Simulation summary

With r2SCAN, with a whole hole, we obtain for Si (space group Ia-3) a cross-section at the first peak of the Si K edge with a whole hole of 0.173 Mb, a first peak of the Si K edge with a whole hole of 1841.9 eV, a first inflection of the Si K edge with a whole hole of 1839.4 eV and a tallest peak of the Si K edge with a whole hole of 1841.9 eV.